Relaxed structures from a DFT study of interstitial O near the interface of amorphous Al2O3 on β-Ga2O3(-201)

They can include metastable forms and reference structures, such as a clean host or a free molecule. Learned potentials proposed many of the starting structures, and made any amorphous part.

A periodic cell (Al96Ga120O325, charge -2), relaxed in HSE06:
541
Lattice="10.9108 10.5813 0 -10.2616 10.5813 0 0 0 25.3893" pbc="T T T"
Al 0.492 9.953 0.03
Al 0.783 20.508 0.013
Ga -4.617 8.706 0.108
Ga 5.99 8.664 0.055
Ga 3.694 6.665 0.191
Ga 4.009 17.241 0.224
Ga -0.708 2.237 0.341
Ga -0.374 12.879 0.347
Ga 1.697 4.237 0.434
Ga 8.153 10.699 0.378
Ga -2.396 10.739 0.452
Ga 2.027 14.81 0.47
O 3.382 4.86 0.815
O -5.13 6.948 0.771
O 5.469 6.934 0.752
O 3.713 15.436 0.845
O -2.971 9.089 1.028
O 7.598 9.068 1.019
O 0.992 2.667 1.066
O 0.41 5.517 1.065
O -5.818 9.952 1.12
O 4.779 9.954 1.09
O 1.318 13.256 1.117
O 0.75 16.107 1.09
O -2.184 6.127 1.162
O 9.916 11.03 1.155
O -0.641 11.059 1.188
O -6.368 12.499 1.236
O 4.22 12.486 1.245
O -4.042 14.595 1.16
O 6.542 14.592 1.164
O -1.849 16.709 1.169
O 2.634 7.685 1.29
O -0.085 8.493 1.323
O -8.737 10.427 1.322
O 1.866 10.425 1.328
O -3.611 12.01 1.276
O 6.988 12.004 1.258
O 2.947 18.268 1.305
O 0.232 19.067 1.318
O -1.763 3.372 1.41
O -1.432 13.95 1.479
Ga -4.129 5.886 2.006
Ga -3.805 16.468 2.01
Ga -5.919 14.345 2.077
Ga 4.676 14.335 2.092
Ga 1.053 7.194 2.248
Ga -1.887 8.029 2.179
Ga -7.366 9.277 2.162
Ga 3.237 9.275 2.151
Ga -8.186 12.18 2.224
Ga 2.41 12.178 2.243
Ga -1.571 18.604 2.167
Ga 1.369 17.761 2.252
Ga -5.186 11.371 2.41
Ga 5.404 11.366 2.408
Ga -1.203 4.945 2.471
Ga -2.992 13.477 2.49
Ga 7.601 13.473 2.475
Ga -0.887 15.524 2.498
Ga 0.266 10.109 2.633
Ga 0.582 20.683 2.615
O 2.758 3.215 3.147
O 4.935 5.317 3.11
O -3.464 7.363 3.137
O 7.118 7.362 3.141
O 5.273 15.893 3.123
O 3.099 13.789 3.176
O -0.689 6.712 3.26
O -6.945 10.974 3.296
O 3.65 10.963 3.302
O -4.759 13.108 3.339
O 5.838 13.101 3.336
O -0.368 17.293 3.27
O -2.91 4.63 3.358
O 2.079 6.029 3.43
O -6.293 8.184 3.421
O 4.295 8.184 3.418
O 1.487 8.829 3.417
O 9.253 9.449 3.439
O -1.329 9.452 3.448
O -2.603 15.223 3.376
O 2.405 16.605 3.44
O 1.807 19.411 3.412
O 0.617 1.078 3.47
O -4.128 10.253 3.514
O 6.457 10.25 3.513
O 0.955 11.656 3.497
O -0.06 3.926 3.564
O -1.939 12.341 3.621
O 8.651 12.342 3.6
O 0.266 14.512 3.592
Ga 3.788 6.496 3.959
Ga -4.594 8.532 4.008
Ga 5.992 8.53 4.016
Ga 4.116 17.074 3.955
Ga -0.578 2.264 4.143
Ga 1.661 4.358 4.067
Ga 1.991 14.934 4.081
Ga -2.467 10.677 4.165
Ga 8.12 10.678 4.153
Ga -0.253 12.844 4.155
Ga -0.827 6.877 5.133
Ga -0.508 17.456 5.14
Ga -3.022 4.762 5.206
Ga -7.064 11.096 5.153
Ga 3.517 11.097 5.161
Ga -4.88 13.223 5.2
Ga 5.702 13.223 5.195
Ga -2.701 15.344 5.225
Ga 1.702 19.53 5.25
Ga 1.382 8.95 5.258
O -1.317 5.2 5.719
O 0.856 7.27 5.735
O -7.52 9.425 5.736
O 3.071 9.425 5.748
O -5.364 11.533 5.71
O 5.219 11.535 5.714
O 7.4 13.657 5.745
O -0.996 15.783 5.735
O 1.174 17.854 5.74
O -3.186 13.657 5.756
O 1.504 4.481 5.931
O 3.675 6.597 5.866
O -4.718 8.694 5.889
O 5.864 8.697 5.901
O 1.826 15.063 5.945
O 4 17.177 5.862
O -0.713 2.385 5.99
O -4.168 5.949 5.956
O -1.971 8.047 5.954
O 0.21 10.16 5.997
O -2.573 10.829 6.003
O 8.006 10.83 5.993
O -8.193 12.289 5.968
O 2.39 12.288 5.983
O -0.387 12.967 6.006
O -6.029 14.417 5.953
O 4.554 14.411 5.956
O -3.851 16.534 5.966
O -1.658 18.624 5.96
O 0.524 20.739 5.98
Ga -6.487 8.342 6.928
Ga 4.1 8.345 6.949
Ga 5.178 15.958 6.949
Ga 0.497 1.132 6.976
Ga 2.685 3.249 6.979
Ga -0.296 4.14 6.984
Ga 4.857 5.375 6.964
Ga 1.904 6.228 6.959
Ga -3.531 7.486 6.961
Ga 7.05 7.479 6.978
Ga -1.354 9.585 6.999
Ga 9.224 9.582 6.988
Ga -4.329 10.479 6.975
Ga 6.249 10.477 6.975
Ga 0.824 11.714 7.003
Ga -2.156 12.608 7.027
Ga 8.425 12.604 7.012
Ga 3.001 13.829 6.99
Ga 0.023 14.719 7.003
Ga 2.221 16.806 6.96
O 2.521 7.781 7.945
O -5.883 9.889 7.948
O 2.844 18.363 7.936
O 0.915 2.901 7.985
O -1.861 3.573 8.001
O 3.108 5.025 7.995
O 0.345 5.658 7.992
O -5.311 7.122 7.973
O 5.272 7.12 7.992
O -3.134 9.223 7.989
O 7.447 9.225 7.995
O 4.706 9.896 7.972
O -0.951 11.36 8.013
O 9.627 11.357 7.996
O -3.724 12.027 7.995
O 6.861 12.027 7.996
O 1.236 13.485 8.011
O -1.541 14.158 8.015
O 3.428 15.606 7.992
O 0.666 16.244 8.002
O -2.498 6.416 8.212
O -0.305 8.507 8.206
O -8.73 10.634 8.186
O 1.869 10.637 8.22
O -6.529 12.768 8.205
O 4.049 12.764 8.213
O -4.363 14.891 8.228
O 6.22 14.893 8.212
O -2.183 16.988 8.232
O -0.001 19.092 8.211
Ga -7.035 11.082 8.73
Ga -3.011 4.759 8.804
Ga -0.808 6.844 8.794
Ga 1.382 8.956 8.78
Ga 3.559 11.085 8.776
Ga -4.852 13.218 8.816
Ga 5.725 13.224 8.798
Ga -0.492 17.423 8.805
Ga 1.696 19.537 8.756
Ga -2.687 15.33 8.851
Ga 0.777 3.044 9.846
Ga -5.418 7.251 9.843
Ga 2.998 5.149 9.874
Ga 5.173 7.226 9.873
Ga -3.245 9.37 9.861
Ga 7.33 9.352 9.863
Ga -1.08 11.492 9.882
Ga 9.497 11.488 9.856
Ga 1.096 13.626 9.883
Ga 3.296 15.73 9.866
O 0.284 1.358 10.375
O 2.481 3.465 10.379
O -3.727 7.682 10.41
O 6.862 7.673 10.428
O -1.531 9.779 10.365
O 9.023 9.803 10.398
O 0.628 11.927 10.398
O 2.809 14.046 10.395
O 4.994 16.164 10.419
O 4.683 5.563 10.462
O -0.375 4.236 10.628
O -6.595 8.432 10.6
O 4.007 8.426 10.625
O 1.261 9.073 10.63
O -4.421 10.581 10.571
O 6.173 10.563 10.62
O -7.191 11.2 10.571
O 3.44 11.218 10.633
O -2.23 12.704 10.633
O 8.345 12.691 10.628
O 1.556 19.662 10.605
O -3.119 4.891 10.668
O 1.834 6.33 10.674
O -0.919 6.978 10.655
O -4.961 13.353 10.673
O 5.612 13.352 10.656
O -0.067 14.808 10.66
O -2.792 15.463 10.713
O 2.138 16.91 10.668
O -0.602 17.563 10.664
Ga -5.964 9.989 11.583
Ga 4.628 9.976 11.636
Ga -8.931 10.858 11.591
Ga 1.668 10.875 11.643
Ga 6.787 12.109 11.65
Ga -6.756 12.991 11.63
Ga -1.93 3.655 11.65
Ga 0.256 5.766 11.687
Ga -2.708 6.633 11.712
Ga 2.451 7.872 11.671
Ga -0.512 8.734 11.66
Ga -3.785 12.114 11.686
Ga 3.834 13.002 11.681
Ga -1.615 14.218 11.735
Ga 6.01 15.115 11.711
Ga 0.565 16.334 11.705
Ga -2.381 17.199 11.738
Ga 2.757 18.456 11.651
Ga -0.195 19.312 11.655
Ga -4.54 15.074 11.806
O -7.762 9.608 12.627
O 0.123 10.272 12.606
O -5.646 11.708 12.61
O -8.314 12.396 12.596
O 2.283 12.421 12.639
O 0.416 20.879 12.594
O -4.282 6.077 12.691
O -2.071 8.164 12.66
O 2.873 9.617 12.661
O -2.682 10.934 12.667
O 5.045 11.767 12.72
O 7.242 13.884 12.733
O -6.165 14.526 12.66
O 4.435 14.559 12.652
O -3.952 16.657 12.719
O -1.754 18.767 12.654
O -0.888 2.581 12.822
O -1.478 5.405 12.765
O 0.665 7.536 12.788
O -4.917 8.917 12.808
O 5.67 8.903 12.84
O 7.832 11.031 12.83
O -3.296 13.841 12.821
O -1.144 16.007 12.8
O 0.989 18.137 12.771
O 1.288 4.678 12.853
O -0.534 13.132 12.863
O 1.613 15.253 12.861
O 3.774 17.438 12.931
O 3.452 6.847 12.966
Ga 9.529 11.485 13.348
Ga 0.806 2.999 13.383
Ga -3.236 9.362 13.409
Ga 7.351 9.358 13.418
Ga -1.055 11.45 13.351
Ga 2.955 5.148 13.464
Ga -5.445 7.288 13.457
Ga 5.15 7.268 13.497
Ga 1.126 13.593 13.479
Ga 3.271 15.748 13.459
Al -7.873 9.741 14.392
Al 2.773 9.774 14.43
Al -5.715 11.732 14.415
Al 4.983 11.801 14.529
Al 7.207 13.955 14.53
Al -1.442 5.472 14.582
Al 0.524 7.673 14.607
O -4.046 12.028 14.612
Al -1.094 16.091 14.635
Al 0.849 18.261 14.589
Al -3.296 13.716 14.81
O -6.225 10.103 14.887
O 4.449 10.153 14.918
O 6.617 12.343 14.997
O -2.049 3.864 15.068
O 0.176 5.99 15.106
O 2.117 8.287 15.146
O -9.011 10.866 15.106
O 1.637 10.907 15.089
O -1.335 11.391 15.123
O 0.537 16.612 15.11
O 2.44 18.852 15.146
O 0.72 2.938 15.208
O 9.391 11.592 15.179
O -1.582 14.484 15.176
O -4.565 15.031 15.229
O 5.999 15.097 15.218
O 2.881 5.048 15.272
O -2.59 6.631 15.3
O -5.271 7.343 15.306
O 5.357 7.334 15.336
O -3.351 9.379 15.256
O 7.244 9.519 15.25
O -6.764 12.878 15.33
O 1.122 13.623 15.308
O 3.249 15.681 15.259
O -2.244 17.266 15.341
O 3.867 12.91 15.374
O -0.307 19.38 15.385
O -0.651 8.738 15.456
Al -4.173 6.048 15.92
Al -3.798 16.561 15.906
Al -3.121 11.2 16.015
Al -8.431 12.31 16
Al 2.162 12.328 15.999
Al 7.612 11.261 16.114
Al -6.201 14.463 16.094
Al 4.396 14.501 16.12
Al -0.953 2.748 16.209
Al -5.083 9.021 16.154
Al 5.54 9.06 16.154
Al -0.271 10.422 16.234
Al 10.478 10.39 16.171
Al 1.348 5.184 16.45
Al -2.181 8.177 16.353
Al 8.451 8.338 16.445
O -3.073 12.952 16.459
Al 1.778 15.844 16.491
Al -0.51 13.673 16.553
Al 2.27 8.385 16.946
O -4.708 10.658 16.982
Al 2.627 18.969 16.954
O 0.097 1.423 17.113
O 5.927 10.728 17.062
O 0.393 12.022 17.085
O 8.292 12.84 17.087
O -0.138 4.206 17.174
O 3.891 9.097 17.216
O 8.714 10.245 17.225
O 1.468 6.837 17.332
O -3.844 8.054 17.337
O 6.731 8.161 17.338
O -6.664 9.043 17.253
O -1.947 10.415 17.282
O 0.419 15.025 17.325
O 2.583 4.197 17.44
O -3.656 5.253 17.396
O 0.972 9.534 17.437
O 3.094 14.869 17.427
O -3.269 15.814 17.441
O 1.85 17.458 17.358
O 1.348 20.122 17.422
O -7.68 11.63 17.53
O 2.891 11.664 17.548
O -1.302 7.193 17.704
O 5.45 14.098 17.698
O -5.239 14.165 17.666
O -0.982 17.874 17.759
Al -6.204 10.717 17.895
Al 4.372 10.757 17.911
Al -3.313 13.913 17.893
O -1.48 13.773 18.112
Al 7.296 14.004 18.096
Al -9.211 11.055 18.291
Al 1.35 11.079 18.266
Al -2.39 5.949 18.375
Al -2.245 16.816 18.444
Al 3.761 4.166 18.72
Al 0.31 7.434 18.702
Al 0.674 17.957 18.736
Al 8.151 11.213 18.806
Al 4.182 14.746 18.754
Al -0.373 4.123 18.909
Al -2.476 11.139 18.879
O -2.124 4.268 18.99
Al -0.256 14.811 19.014
Al -3.943 8.28 19.11
Al 6.497 8.507 19.082
O -3.666 12.49 19.076
O 6.966 12.549 19.198
O 0.105 5.761 19.56
O 2.064 7.926 19.632
O 4.785 8.509 19.646
O -5.903 11.042 19.641
O 0.727 16.37 19.629
O 2.504 18.586 19.633
O 4.133 5.608 19.654
O -3.1 6.813 19.736
O 7.153 7.069 19.72
O -5.632 8.366 19.713
O -3.044 9.636 19.733
O 7.529 9.768 19.69
O 4.668 11.107 19.661
O -1.668 15.754 19.716
O 4.557 16.182 19.692
O 0.459 2.903 19.861
O -0.301 8.606 19.924
O 1.457 10.806 19.936
O 9.51 11.298 19.863
O 0.705 13.542 19.945
O 0.091 19.204 19.898
O -9.07 10.801 19.958
O -1.156 11.268 19.979
O -6.787 13.548 19.992
O 3.796 13.582 20.021
Al -6.948 7.208 20.122
Al 3.603 7.239 20.1
Al -5.045 12.673 20.234
Al 5.536 12.687 20.284
Al 1.937 3.082 20.815
Al 1.213 9.157 20.83
Al 9.064 9.574 20.815
Al -6.16 9.737 20.785
Al 4.364 9.807 20.807
Al 2.225 13.715 20.82
Al 1.593 19.71 20.84
Al -0.048 1.283 20.904
Al -1.526 9.618 20.89
Al 0.248 11.923 20.912
O -4.452 14.301 20.939
O 6.129 14.321 21.004
Al -2.2 16.897 21.14
Al 5.073 5.327 21.292
Al 0.329 5.822 21.308
Al -2.587 6.503 21.405
Al 5.365 15.909 21.377
Al 0.725 16.424 21.363
O 1.67 4.668 21.672
O 2.059 15.26 21.746
O -1.341 5.234 21.844
O -6.467 6.9 21.813
O 4.176 6.913 21.754
O -7.644 9.483 21.782
O 2.89 9.462 21.773
O -1.582 18.519 21.798
O -1.92 8.031 21.932
O 0.033 10.247 21.937
O -4.823 12.073 21.943
O 0.354 20.831 21.907
O 1.562 1.852 21.961
O 0.907 7.313 22.011
O 5.536 9.341 22.047
O 5.75 12.065 21.977
O 1.914 12.438 21.955
O -3.765 16.756 22.028
O 1.303 17.957 22.025
O -4.157 6.258 22.1
O -5.03 9.343 22.08
O -0.853 15.839 22.067
O -1.101 2.2 22.243
O 8.164 10.486 22.312
O -0.755 12.788 22.299
O -2.428 10.52 22.377
O 4.313 4.441 22.739
Al 5.588 7.629 22.735
Al 6.503 10.641 22.725
Al -4.622 13.744 22.729
Al -5.084 7.676 22.823
Al -4.097 10.671 22.75
Al 5.946 13.725 22.778
O 4.669 15.032 22.837
Al -1.689 3.73 22.904
Al -1.307 14.336 22.957
Al 2.672 4.764 23.157
Al -0.971 11.221 23.232
Al 9.601 11.196 23.193
Al 3.018 15.328 23.224
O -3.379 3.692 23.511
O -3.034 14.272 23.499
Al -1.589 18.828 23.536
Al -7.46 9.434 23.559
Al 3.134 9.397 23.553
Al 1.734 1.732 23.678
Al 0.989 7.376 23.735
Al -1.946 8.324 23.671
Al 2.08 12.299 23.669
Al 1.347 17.963 23.748
O 6.964 7.976 23.927
O -3.653 7.996 23.993
O 2.072 3.42 24.146
O -7.208 11.14 24.111
O 3.398 11.105 24.098
O 2.224 6.144 24.203
O -0.711 7.054 24.249
O -6.294 8.19 24.196
O 4.319 8.155 24.164
O 2.416 13.975 24.191
O 2.561 16.721 24.248
O -0.349 17.623 24.248
O 1.559 8.945 24.278
O 1.887 19.543 24.286
O 0.24 1.025 24.356
O -0.829 4.151 24.411
O -1.136 9.731 24.426
O 9.431 9.69 24.369
O 0.59 11.611 24.378
O -4.983 13.02 24.386
O 5.608 12.987 24.416
O -4.413 10.515 24.499
O 6.218 10.492 24.486
O -0.489 14.665 24.529
O -1.995 12.249 24.715
O 8.589 12.233 24.673
Al 4.829 11.539 25.146
Al -5.767 11.584 25.131
Al -3.435 13.46 25.134
Al 7.156 13.44 25.153
Al -0.99 5.663 25.292
Al -0.643 16.249 25.308
